Calculated properties

[PW91] GaBP2 (P3m1) (remark: without LO-TO splitting): highest zone-center phonon frequency = 694 cm⁻¹